HISS predicts that a near-interface N dangling bond back-bonded to three Ga for SiO$_{2}$ on polar GaN faces (1.0 Å into the GaN from interface 2, the N face, (000-1), of GaN against SiO2, total charge 0, reaction: among the atoms of N-H + H′2, a step that breaks H-H and forms N-H and Si-H) (remark: one path at one site in one model; a more direct path may be much lower; not checked against measurements) has a transition-state energy E$_{TS}$ referenced to the isolated neutral passivated dangling bond and H$_{2}$(g) of 2.36 eV.
DFT (r2SCAN) gives a near-interface N dangling bond back-bonded to three Ga for Si$_{3}$N$_{4}$ on polar GaN faces (0.8 Å into the GaN from interface 2, the N face, (000-1), of GaN against Si3N4, total charge 0, reaction: N-H + H′2 → N-H′ + HH′) (remark: one path at one site in one model; an end point may not be fully relaxed; more than one step, with one saddle converged; not checked against measurements) a transition-state energy E$_{TS}$ referenced to the isolated neutral passivated dangling bond and H$_{2}$(g) of 1.17 eV.
RPBE gives an O dangling bond (backed by one Si) near the interface of SiO2 on Si0.75Ge0.25(001) strained to Si (5.3 Å into the amorphous SiO2 from interface 1, total charge 0, reaction: O-H + H′2 → O-H′ + HH′) (remark: one path at one site in one model; the same calculation in HSE06 missed its lab check) a transition-state energy E$_{TS}$ referenced to the isolated neutral passivated dangling bond and H$_{2}$(g) of 2.99 eV.
HISS predicts that a Si dangling bond (backed by three Si) near the interface of Al2O3 on Si(001) (0.9 Å into the Si from interface 1, the upper (001) face of Si against Al2O3, total charge 0, reaction: Si-H + H′2 → Si-H′ + HH′) (remark: one path at one site in one model; more than one step, with one saddle converged; the same calculation in HSE06 missed its lab check) has a transition-state energy E$_{TS}$ referenced to the isolated neutral passivated dangling bond and H$_{2}$(g) of 2.22 eV.
RPBE gives an N-Si2Ga dangling bond near the polar Al$_{0.25}$Ga$_{0.75}$N/Si$_{3}$N$_{4}$ interfaces (1.1 Å into the amorphous Si3N4 from interface 1, the metal face, (0001), of Al0.25Ga0.75N against Si3N4, total charge 0, reaction: N-H + H′2 → N-H′ + HH′) (remark: one path at one site in one model; an end point may not be fully relaxed; more than one step, with one saddle converged; not checked against measurements) a transition-state energy E$_{TS}$ referenced to the isolated neutral passivated dangling bond and H$_{2}$(g) of 3.79 eV.
HISS gives a twofold-coordinated N with a dangling bond (bonded to two Si) near the Si$_{3}$N$_{4}$/Si(001) interface (1.6 Å into the amorphous Si3N4 from interface 1, total charge 0, reaction: N-H + H′2 → N-H′ + HH′) (remark: one path at one site in one model; an end point may not be fully relaxed; more than one step, with one saddle converged; not checked against measurements) a transition-state energy E$_{TS}$ referenced to the isolated neutral passivated dangling bond and H$_{2}$(g) of 3.07 eV.
DFT (r2SCAN) gives germanium dangling bond with two Ge neighbors and one O neighbor, near the interface between Ge(001) and GeO$_{2}$ (0.9 Å into the Ge from interface 1, total charge 0, reaction: Ge-H + H′2 → Ge-H′ + HH′) (remark: one path at one site in one model; an end point may not be fully relaxed; more than one step, with one saddle converged; not checked against measurements) a transition-state energy E$_{TS}$ referenced to the isolated neutral passivated dangling bond and H$_{2}$(g) of 2.84 eV.
DFT (r2SCAN) predicts that Si_2O≡Si dangling bond near the interface in Si(001)/SiO$_{2}$/HfO$_{2}$ (0.6 Å into the Si from interface 1, the upper (001) face of Si against SiO2, total charge 0, reaction: Si-H + H′2 → Si-H′ + HH′) (remark: one path at one site in one model; more than one step, with one saddle converged; the same calculation in HSE06 missed its lab check) has a transition-state energy E$_{TS}$ referenced to the isolated neutral passivated dangling bond and H$_{2}$(g) of 2.35 eV.